DFT results

Within PBEsol, Ni2PtCu4Al3 (P3m1) (at 16 GPa) is found to have a V/N of 12.5 A^3/atom.

Sr3Fe3Si2SbO14 (P321) (spins parallel) was studied in r2SCANh, where its total magnetic moment per atom equals 0.65 Bohr magnetons per atom.

rhombohedral Zr3HfO8 (R-3m, #166) was studied in PBEsol, where its V/N equals 10.8 A^3/atom.

Within r2SCAN, VMoF6 (R-3) is found to have a maximum spin magnetic moment on a single atom of 2.518 μB.

monoclinic As2SO2 (C2, #5) (+4.5% (001) biaxial strain, out-of-plane dimension fixed) was studied in r2SCAN+D3(BJ), where its electron effective mass m* equals 0.91 mₑ.

cubic RhAgNa2Cl6 (Fm-3m, #225) was studied in OFR2, where its electron effective mass m* equals 0.44 mₑ.

tetragonal Ni2Rh4Ti2B (I4/mmm, #139) (uniaxial strain ∥ [110]: -1%) was studied in MACE-MPA-0 (machine-learned potential), where its strain energy per atom equals 1.028 meV/atom and its uniaxial stress (+ tensile, − compressive) equals -2.529 GPa.

Zr3Sn (P63/mmc) was studied in HSE06 (remark: doubtful: the cell is unstable against strain in DFT), where its c11 equals 37.26 GPa, its c12 equals 226.1 GPa, its c13 equals 68.53 GPa, its c33 equals 205.6 GPa and its c44 equals 39.12 GPa.

orthorhombic Mn2WB4 (Immm, #71) ((010) in-plane biaxial strain of +3%) was studied in r2SCAN, where its theoretical band gap equals 0.00 eV.

Within EAM (force field), tetragonal CoPt4Fe5 (P4/mmm, #123) is found to have a c44 of 92.36 GPa, a Poisson's ratio from the Hill-averaged bulk and shear moduli of 0.382, a longitudinal sound speed in the polycrystalline material of 4.172 km/s, a S-wave velocity of the polycrystalline material of 1.822 km/s and a ΘD (elastic) of 264.0 K.

Within MACE-MPA-0 (machine-learned potential), MgZnO2 (Pmn21) is found to have a V/N of 12.3 A^3/atom.

C36H22Br3N10 (P-1) was studied in HISS, where its maximum spin magnetic moment on a single atom equals 0.122 μB.

rhombohedral Sc2Se3 (R-3, #148) was studied in TASK, where its theoretical band gap equals 1.82 eV. When Sc2Se3 (Fddd) is measured, the band gap is 2.13 eV.

monoclinic YSeS (Cm, #8) was studied in PBEsol, where its S-wave velocity of the polycrystalline material equals 2.371 km/s and its ΘD (elastic) equals 275.0 K.

Within PBEsol, tetragonal Ga3Ni (P4_2/mnm, #136) (remark: without LO-TO splitting) is found to have a highest-frequency Γ mode without LO–TO splitting of 310 cm-1.

orthorhombic Al3Cu3MoNb (Pmm2, #25) (uniaxial strain ∥ [001]: -1.2%) was studied in OFR2, where its density of states within about 0.2 eV of the Fermi energy equals 0.570 states/eV per atom.

tetragonal CuY2O4 (I4/mmm, #139) was studied in PBEsol, where its heat of formation equals -2.81 eV per atom.

WMo2Ru2 (I4mm) was studied in v2-sregTM, where its theoretical band gap equals 0.00 eV.

Within HSE06+D3(BJ), triclinic C6H8Cl4Hg2N2 (P-1, #2) is found to have a heat of formation of -0.29 eV per atom.

Within r2SCAN, tetragonal Pb2CdBeAs4 (I-4, #82) (under uniaxial strain of -3.6% in the [110] direction, other dimensions fixed) is found to have a mean nearest-neighbour distance of 2.403 Å, a shortest center-to-vertex distance in the Cd coordination polyhedron of 2.604 Å and a longest Cd–X distance (X = first-shell neighbor) of 2.607 Å.

Within PBEsol, monoclinic Zn2KI5 (C2, #5) is found to have a lowest zone-center optical phonon frequency (negative if imaginary) of -27.35 cm-1, a ⟨ε∞⟩ of 3.978 and a static refractive index n(0) averaged over directions of 1.994.

tetragonal ZnAg2SiTe4 (I-4, #82) was studied in r2SCAN, where its electron effective mass m* equals 0.12 mₑ.

tetragonal Pt2Hf (I4/mmm, #139) was studied in r2SCAN, where its theoretical band gap equals 0.00 eV.

cubic PdRhTi6 (Pm-3, #200) was studied in LDA, where its heat of formation equals -0.42 eV per atom.

Within r2SCAN, rhombohedral ZnPdCo2Sc4 (R-3m, #166) (magnetic ordering: ferromagnetic) (remark: doubtful: it includes the strain energy of another functional's geometry) is found to have a heat of formation of -0.47 eV per atom.

rhombohedral GaInPSb (R3m, #160) (uniaxial strain ∥ [11-20]: -3%) was studied in r2SCAN, where its strain energy per atom equals 6.080 meV/atom and its uniaxial stress (+ tensile, − compressive) equals -2.150 GPa.

Within r2SCAN, GdCuAl4Ge2 (R-3m) is found to have a theoretical band gap of 0.00 eV.

tetragonal IrVGe (P-42m, #111) was studied in optB86b-vdW (remark: doubtful: it includes the strain energy of another functional's geometry), where its heat of formation equals -0.29 eV per atom.

CrMoP2 (P-6m2) (P-6m2 order with 19% unlike pairs) was studied in rev-vdW-DF2, where its theoretical band gap equals 0.00 eV.

trigonal NbW2S4Te2 (P3m1, #156) was studied in rev-vdW-DF2, where its heat of formation equals -0.69 eV per atom.

orthorhombic In2AgPdNi2 (Amm2, #38) was studied in r2SCAN, where its theoretical band gap equals 0.00 eV.

Within EAM (force field), MoCo4Pt (F-43m) (+2% biaxial strain in the (001) plane) is found to have a V/N of 12.8 A^3/atom.